Simulation summary

| Compound | Space group | Case | Theory | Remark | Result |
|---|---|---|---|---|---|
| MoC | P-6m2 | Cr migration by the interstitial mechanism | r2SCAN | not checked against measurements | migration barrier within the (001) plane 1.65 eV; upper limit on the migration energy for diffusion in all three dimensions 2.85 eV; dissolution energy of Cr at the rate-limiting saddle point (reference: bulk chromium) 8.41 eV |
| Ta2AlC | P63/mmc | Rh migration by the vacancy mechanism, on Al's site, paired with a vacancy of Al | optB86b-vdW on r²SCAN geometries | not checked against measurements; activation energies built on it missed their lab check | migration barrier within the (001) plane 0.75 eV; E_saddle,max (solute hops) − E_min (solute–vacancy pair) 0.75 eV |
| rock-salt TaC | Fm-3m | Nb migration by the vacancy mechanism, path: the lowest for long-range travel, on Ta's site, paired with a vacancy of Ta | RPBE | not checked against measurements | migration barrier E_m 5.19 eV |
| the W vacancy on Si-terminated C11b WSi2(112) | - | top atoms shifted to the lowest form found in the cut's own cell | PBEsol | the same calculation in r2SCAN missed its lab check on pure metals' adatoms; its lowest form is Si vacancy plus W vacancy plus Si adatom; a lower path may exist; may depend on the cell's size; this form of the face wouldn't be stable in equilibrium | migration energy barrier in the [111̄] direction 4.43 eV; diffusion barrier along [111̄] measured from the lowest-energy metastable state on the pathway 4.04 eV; migration barrier across [111̄] 4.35 eV; ΔE_mig (⊥ [111̄], relative to lowest metastable state on path) 3.95 eV |